First-principles data

crystal  space group  system  functional  remark  result  experimental value
CoCu3Ni  #8  -  GGA-PBEsol  -  minimum first-shell distance around Cu 2.489 Å; largest Cu–ligand distance in the first coordination shell 2.541 Å  -
ordered Cd0.6Hg0.4S0.8Te0.2  #44  -  PET-OMat-S (machine-learned potential)  -  lowest optical phonon frequency at Γ (imaginary shown as negative) 16.88 cm^-1  -
La3LuO9Y2  #156  -  BEEF-vdW  -  computed smallest direct gap 3.571 eV  -
AgCa2CuLa2O8  #38  -  r²SCAN  -  calculated density 5.861 g/cm³; mean distance to the closest neighbouring atom 2.074 Å; cell parameter a 5.512 Å; unit-cell parameter b 5.521 Å; c-axis length 12.24 Å; mean radius of the first coordination shell around the calcium site 2.607 Å  -
B2BaPt2  #139  -  MS-PBEl  -  ΔE_f -0.37 eV per atom  -
La2O6RuSr  #148  -  HSE12  -  computed energy gap 2.77 eV  -
CsRhSe2  #166  -  RPA@r2SCAN  -  ΔE_f -0.81 eV per atom  -
Pt5Zn3  Cmmm  +2% uniaxial strain along [001]  r²SCAN  -  cell parameter a 7.325 Å; unit-cell parameter b 7.893 Å; c-axis length 4.052 Å; calculated density 16.61 g/cm³; mean distance to the closest neighbouring atom 2.665 Å; minimum first-shell distance around Pt 2.617 Å  -
Sr2CuO2Cl2  I4/mmm  -  GGA-PBEsol  -  electronic density of states near the Fermi level (within about 0.2 eV) 0.123 states/eV per atom  -
alpha-arsenic  -  -  r2SCAN+D3(BJ)  doubtful  c-axis length 10.65 Å  a = 3.76, c = 10.555 Å (arsenic structure, 299 K, X-ray diffraction)
C12H10Cl2HgN2O4  #2  under 0.5 GPa  HSE06+BSE  -  ground-state direct-exciton binding energy 1.139 eV  -
As6Ba3Ir3NiRu2  #22  -  HSE  -  electronic density of states near the Fermi level (within about 0.4 eV) 0.435 states/eV per atom  -
Mg4Ge3Se5Te2  R3m  -3% biaxial strain in the (0001) plane  GGA-PBEsol  -  computed smallest direct gap 0.923 eV  -
Ga3GdPd2  #191  -  HSE  -  average volume per atom 17.6 Å3/atom  -
Ca3Cr2O7  #139  -  GGA-PBEsol  not the ground state  net magnetic moment μ 0.32 μB per atom  -
Ag2Au4Cd3  #12  -  MACE-MPA-0 (machine-learned potential)  -  average volume per atom 19.4 Å3/atom  -